First-principles data

1. O vacancy with 2 H atoms added near the interface between amorphous Al2O3 and β-Ga2O3(-201), 3.3 Å on the β-Ga2O3 side of interface 1: HISS (remark: one site in one model; includes a wider rearrangement of the stack; its depth differs with its charge; the same calculation in HSE06 missed its lab check) transition level above valence band of β-Ga2O3 (+2/0) 4.71 eV